r²SCAN+rVV10 on rescaled rev-vdW-DF2 geometries gives Rh(110) with subsurface interstitial H (areal hydrogen concentration 1.6 nm⁻², lowest-energy configuration with the atom 2.15–4.3 Å below the surface) (remark: the same calculation in rev-vdW-DF2 missed its lab check on pure metals) an absorption energy of H relative to ½ H2(g) (negative = exothermic) of 0.30 eV and a relative energy (on-surface hydrogen taken as zero) of 0.79 eV.
r²SCAN+rVV10 gives a substitutional antimony impurity at the sulfur site in wurtzite CdS in P63mc, #186 (remark: this charge state isn't settled) a shortest Sb–Cd bond length, q = +1 of 2.78 Å and a Sb displacement from the ideal lattice site, charge state +1 of 0.03 Å.
transition-state theory on optB88-vdW//r²SCAN+rVV10 gives the reaction C4H10O3P* + H2 → BuPO3H2 + H* at a full inhibitor layer of butylphosphonic acid (bound by BuPO3H2 → PC4H10O3* + ½ H2; 5.7 per nm²) on clean Ru(0001) (in-plane cell area 1.57 nm², pressure of the gas 10 Pa) (remark: r2SCAN+rVV10 missed its lab check on layers' densities and losses; includes a rearrangement of the surface) an Arrhenius E_a of the reaction from the adsorbed state at 250 °C of 0.88 eV and a decadic logarithm of the rate coefficient in s⁻¹ for reaction out of the adsorbed state at 250 °C of 3.7.
ωB97M-V//ωB97X-D3(BJ) gives gaseous Si(iPr)4 (name: tetraisopropylsilane) a ΔE for cation relaxation from the neutral equilibrium structure of -0.89 eV.
HSE06 on r²SCAN geometries gives an O atom (bonded to 1 In, 1 Ga and 1 Zn; 2.06 Å from the defect) at an O vacancy holding two H (charge +2; as one H on metal and a hydroxyl; the missing O was bonded to 2 In and 1 Ga; nearest metals Ga at 1.7 Å, In at 2.0 Å, In at 2.3 Å, In at 3.6 Å and Zn at 4.6 Å) in amorphous InGaZnO4 of low density (4.75 g/cm³) (remark: such values missed their lab check; a learned potential made the glass) a ¹⁷O C_Q of 4.49 MHz.
r2SCAN meta-GGA gives an O atom (bonded to 3 Ga; 3.59 Å from the defect) at an O vacancy (charge 0; the missing O was bonded to 3 Ga; nearest metals Ga at 1.4 Å, Ga at 1.5 Å, Ga at 2.1 Å, Ga at 3.2 Å and Ga at 3.3 Å) in amorphous oxide of Ga and Zn in the atomic ratio 5:1 (remark: such values missed their lab check; a learned potential made the glass) a ¹⁷O C_Q of 6.29 MHz and a quadrupolar asymmetry of 0.27.
r²SCAN + spin-orbit coupling + Boltzmann transport with a constant mean free path predicts that LuAl in Pbcm, #57 (r2SCAN-relaxed structure, c < a < b) (remark: not checked against measurements) has a transverse ordinary magnetoresistance Δρ/ρ_0 (three-axis mean, B × mean free path = 100 T·nm) of 4.7 %, a transverse ordinary magnetoresistance Δρ/ρ_0 (three-axis mean, B × mean free path = 1000 T·nm) of 100 %, a longitudinal orbital MR (three-axis average, field × mean free path = 100 T nm) of 1.4 % and a longitudinal orbital MR (three-axis average, field × mean free path = 1000 T nm) of 17 %.
ωB97M-V/C-PCM//B3LYP-D4 predicts that the aqueous cleavage of the Si-Cl bond of SiCl2(OH)-Cl by water (helped by HF) (3 further explicit waters, etchant at 1 mol/L, associative path) (remark: this method missed its lab check) has a free energy of the product complex with respect to the isolated reactants at 25 °C of -13.0 kJ mol⁻¹.
ωB97X-D3(BJ) predicts that the transition state of the gas-phase ligand exchange Pt(acac)2 + Al(CH3)3 → Pt(acac)(CH3) + Al(acac)(CH3)2 (singlet path; acac: acetylacetonate) has an Al-O distance (forming bond) of 2.38 Å and a Mayer's bond order for the nascent aluminum-oxygen bond of 0.32.
r²SCAN+rVV10 gives one H2 molecule in H-free amorphous silicon oxycarbide with 9 at.% C (Si42C10O64 model) (lowest-energy interstitial site of one cell, centre 3.05 Å from the nearest pristine host atom, shortest contact with the host H···O 2.75 Å) (remark: not checked against measurements; the glass is a bond-switching model) an insertion energy (from the gas phase, negative when bound) of -0.12 eV and a solution-energy zero-point correction ΔE_ZPE of 0.05 eV.
CCSD(T)//ωB97X-D3(BJ) predicts that the gas-phase reaction HfCl4 + HOSiH2OSiH2OH → Hf(OSiH2OSiH2OH)Cl3 + HCl (path: direct proton transfer from the second OH; second reactant: a molecular model of a pair of neighbouring silanols; surface modeled: silica) (remark: not checked against measurements; the saddle lies below the separated products; its basis overbinds saddles with such heavy atoms, so the barrier is probably too low) has a singlet TS enthalpy relative to isolated reactants (T = 298 K) of -70.7 kJ mol⁻¹.
HSE06 hybrid DFT predicts that a substitutional oxygen impurity at the carbon site adjacent to a carbon-on-silicon antisite in 4H-SiC (most stable geometry for each charge state) (remark: not checked against measurements) has a change in defect formation energy at -1.5% volumetric strain under hydrostatic deformation, charge state +2, Fermi level at the VBM of -191 meV, a change in defect formation energy at +1.5% volumetric strain under hydrostatic deformation, charge state +2, Fermi level at the VBM of 184 meV, a change in defect formation energy at -2% biaxial strain in the (001) plane for charge state +2, with the Fermi level at the VBM of -183 meV, a change in defect formation energy at +2% biaxial strain in the (001) plane for charge state +2, with the Fermi level at the VBM of 425 meV, a strain-induced shift in formation energy for the lowest-energy defect orientation, uniaxial stress along [100], -1% strain, q = +2, E_F = E_VBM of -38 meV and a strain-induced shift in formation energy for the lowest-energy defect orientation, uniaxial stress along [100], +1% strain, q = +2, E_F = E_VBM of 68 meV.
transition-state theory on HSE06-D3(BJ)//r²SCAN+rVV10 gives the reaction C3H9Si* + H2 → C3H10Si + H* at a full inhibitor layer of (dimethylamino)trimethylsilane (bound by SiMe3(NMe2) + H* → SiC3H9* + C2H7N; 3.9 per nm²) on non-crystalline Ta2O5 with 4.7 surface OH groups per square nanometer (in-plane cell area 1.27 nm², pressure of the gas 10 Pa) (remark: r2SCAN+rVV10 missed its lab check on layers' densities and losses; one patch of a glass that a learned potential made; the loss may only thin the layer; the slab has a lower form; with estimated vibrations) a log₁₀ of the net reaction rate per surface site (s⁻¹) at 150 °C, side reactions ignored of -25.1, a log₁₀ of the net reaction rate per surface site (s⁻¹) at 250 °C, side reactions ignored of -19.8, a log₁₀ of the net reaction rate per surface site (s⁻¹) at 350 °C, side reactions ignored of -16.3 and a log₁₀ of the net reaction rate per surface site (s⁻¹) at 450 °C, side reactions ignored of -13.7.
optB88-vdW//rev-vdW-DF2 predicts that adsorbed N(CH3)2 on the Si/Ti-terminated (0001) surface of Ti5Si3 (lateral cell area: 1.44 nm²) (remark: not checked against measurements; the surface itself rearranges; a forced packing, past saturation; its magnetic state may differ from rev-vdW-DF2's) has a ΔE_f per adsorbate at θ = 6.9 nm⁻² (ref. CH4(g), NH3(g), H2(g)) of 1.85 eV.
r²SCAN+rVV10 predicts that a shorted capacitor of wurtzite AlN (0001) between Mo(110) electrodes (12 cation planes thick, bcc Mo strained to fit the film, abrupt single-domain model) (remark: not checked against measurements) has a zero-field surface-normal polarization of the local structure at mid-thickness (layered hexagonal P6₃/mmc phase taken as P = 0) of 136.3 μC/cm², a D-field in the middle of the film of 137.2 μC/cm², a mid-film ε_⊥ (vs. bulk clamped to the film's in-plane lattice) of 0.1 % and a mean out-of-plane polar shift between the cation and anion sublattices in the bulk of 0.59 Å.
r²SCAN+rVV10 gives the reaction Si-Si + NH3 → Si-NH2 + H-Si of one molecule with one Si-Si bond in amorphous Si40C44H60 (SiC:H, [H] = 42 at.%) (at one 2.39 Å bond picked for a low transition state, with the attacked Si bonded to 2 C and 2 Si, and the leaving Si to 1 H, 2 C and 1 Si at angles of 98°, 116° and 116° to the bond) (remark: the glass is a bond-switching model) a change in zero-point energy on forming the prereaction complex from the gas-phase molecule and the empty glass of 0.08 eV, a ΔE_ZPE at the TS (vs. free gas + empty glass) of 0.05 eV and a ZPE correction to ΔE_rxn (relative to the separated gas molecule and glass) of 0.03 eV.
optB88-vdW//rev-vdW-DF2 predicts that the elementary step SiH2Br2* → SiHBr2* + H* over the silicon-terminated (021) facet of C49-phase TiSi2 (axis convention a < c < b) (remark: the same calculation in rev-vdW-DF2 missed its lab check; DFT didn't follow the whole path) has an activation energy (E_a) relative to the adsorbed reactant state of 0.21 eV and an E_a,app (from the gas-phase reactant) of -0.28 eV.
r²SCAN+rVV10 predicts that a 3-atom Cu cluster on graphene (lowest heaped or upright form) has a shortest Cu-Cu distance in the cluster of 2.28 Å, a minimum distance to surface C atoms of 2.12 Å, a net atomic charge summed over the cluster, Bader method of 0.59 e, a cluster-projected net spin moment, Hirshfeld scheme of 0.3 μ_B and an E_adh (vs. isolated cluster at its as-adsorbed geometry, positive if bound) of 1.61 eV.
HSE06 on r²SCAN geometries gives an O atom (bonded to 1 In and 2 Ga at 1.80 to 2.10 Å) in amorphous In-Ga-Zn-O (In:Ga:Zn = 2:2:1) (pristine structure from quench run 1) (remark: such values missed their lab check; a learned potential made the glass) a ¹⁷O C_Q of 5.32 MHz.
RPBE//rev-vdW-DF2 gives atomic H adsorbed on Mo(110) precovered with 1.7 (CH3)3CN per nm² (1.75 nm² cell) (remark: the same calculation in rev-vdW-DF2 missed its lab check on clean surfaces; the clean surface's cell may differ in width) a weakening of adsorption relative to the clean surface (positive if weaker) of -0.05 eV.
rev-vdW-DF2 gives the CH* adlayer on Ni–Si-terminated NiSi(010) (cell axes b < a < c) (lateral cell area: 1.16 nm²) (remark: the surface itself rearranges) a Φ(θ = 8.7 nm⁻²) of 4.10 eV, an adsorbate Bader charge, averaged over the adlayer, at 8.7 adsorbates/nm² of -1.45 e, a Φ(θ = 10.4 nm⁻²) of 4.09 eV, an adsorbate Bader charge, averaged over the adlayer, at 10.4 adsorbates/nm² of -1.43 e, a Φ(θ = 13.9 nm⁻²) of 3.93 eV and an adsorbate Bader charge, averaged over the adlayer, at 13.9 adsorbates/nm² of -1.22 e.
r²SCAN on r²SCAN+rVV10 geometries predicts that one NH3 molecule in densified non-crystalline SiO2 (one amorphous cell, at its Si11O11 ring bottleneck, nearest atom 2.13 Å from the center in the gas-free matrix, minimum penetrant–matrix distance H–O 1.93 Å) (remark: not checked against measurements; the glass is a bond-switching model; a lower path may be missing) has a permeation activation energy E_P (maximum along the most favorable pathway through the glass, measured from the free gas) of 0.95 eV and a percolation barrier for diffusion through the glass, measured from the deepest site of 1.29 eV.
rev-vdW-DF2 gives a 7-layer stack of MoSe2 in AbA BcB CaC AbA BcB CaC AbA stacking (sites lettered from the bottom, anions in capitals) (remark: not checked against measurements) a lattice parameter fixed to that of the isolated monolayer of 3.294 Å, an interlayer binding energy E_b per interface of 22.61 meV/Å^2, an out-of-plane potential difference (top minus bottom, in vacuum) of -330.2 mV and a P_2D (out of plane, positive upward) of -2.924 pC/m.
RPBE at r²SCAN's lattice gives a hydrogen interstitial defect adjacent to a vacant hafnium site in HfSiO4 in I41/amd, #141 (C1 geometry, q = -3) a H–O bond length at the defect of 0.982 Å and a H···O distance from the defect H atom to the nearest acceptor it points toward of 2.105 Å.